When a surface Cu atom (bonded to 9 Cu, and to O of the adsorbate; 0.1 Å above the adsorbate-free surface's top heavy atom) beside intact adsorbed ethylene glycol on bare Cu(111) (coverage 1.14 per nm²) is calculated with r²SCAN ΔSCF on r²SCAN+rVV10 geometries, the core-level Cu 2p3/2 binding energy (from the Fermi level, calibrated to one measured line) is 932.42 eV, the core-level Cu 2p3/2 binding-energy shift (relative to the substrate's own line) is -0.38 eV, the initial-state part of the Cu 2p3/2 shift (relative to the substrate's own line) is -0.38 eV and the final-state (screening) part of the Cu 2p3/2 shift (relative to the substrate's own line) is 0.00 eV.